First-principles data

Calculations on AlH(CH₃)Cl on Al/Ir-terminated IrAl(110) with detailed balance with unit sticking on RPBE//rev-vdW-DF2 (remark: the same calculation in rev-vdW-DF2 missed its lab check on binding energies; a bond is so stretched that an adsorbate may be little more than its pieces) yield a log10(k_d/s⁻¹) for desorption at 200 °C of -6.4, a log10(k_d/s⁻¹) for desorption at 300 °C of -2.3 and a log10(k_d/s⁻¹) for desorption at 400 °C of 0.6.
With detailed balance with unit sticking on optB88-vdW//rev-vdW-DF2, we obtain for Si-terminated hexagonal MoSi₂(101̄1) with adsorbed SiF₂ (remark: the same calculation in rev-vdW-DF2 missed its lab check on binding energies) a log10(k_d/s⁻¹) for desorption at 200 °C of -4.6, a log10(k_d/s⁻¹) for desorption at 300 °C of -0.9 and a log10(k_d/s⁻¹) for desorption at 400 °C of 1.7.
With detailed balance with unit sticking on r2SCAN+rVV10//rev-vdW-DF2, we obtain for Rh(acac)(cod) adsorbed on Rh(211) (acac: acetylacetonate, cod: 1,5-cyclooctadiene) (remark: the same calculation in rev-vdW-DF2 missed its lab check on binding energies; the slab's lower magnetic state isn't used) a log10(k_d/s⁻¹) for desorption at 200 °C of -19.2, a log10(k_d/s⁻¹) for desorption at 300 °C of -12.4 and a log10(k_d/s⁻¹) for desorption at 400 °C of -7.6.
With detailed balance with unit sticking on r2SCAN+rVV10//rev-vdW-DF2, we obtain for CO on the Si/Ti-terminated C54 TiSi₂(131) surface (a < b < c setting) (remark: the same calculation in rev-vdW-DF2 missed its lab check on binding energies) a log10(k_d/s⁻¹) for desorption at 200 °C of -3.4, a log10(k_d/s⁻¹) for desorption at 300 °C of 0.0 and a log10(k_d/s⁻¹) for desorption at 400 °C of 2.5.